{"formula": "Sb4S3Te3", "sg": "Cm", "xc": "r²SCAN+D3(BJ)-ATM", "me* [m_0]": 0.23}